Calculated properties

regular Hf–O bond, near-interface, HfO$_{2}$ on InAs(001) with In termination, 3.2 Å into the amorphous HfO2 from interface 1, the upper cation-terminated (001) face of InAs against HfO2, total charge 0, reaction: among the atoms of Hf-O + H2, a step that breaks In-O, In-O, O-Hf, O-Hf, Hf-O and H-H and forms In-O, In-H, O-Hf, O-H, O-Hf, Hf-O and Hf-O / RPBE (remark: one path at one site in one model; a more direct path may be much lower; not checked against measurements) / forward activation energy: 0.64 eV / reverse barrier: 0.45 eV
Si DB with Si_2O backbonding near the HfO$_{2}$/Si(001) interface, 0.6 Å into the Si from interface 2, the lower (001) face of Si against HfO2, total charge 0, reaction: Si-H + HF → Si-F + H2 / r2SCAN+rVV10 (remark: one path at one site in one model; not checked against measurements) / forward activation energy: 1.13 eV / reverse barrier: 2.39 eV / ΔE$_{rxn}$: -1.26 eV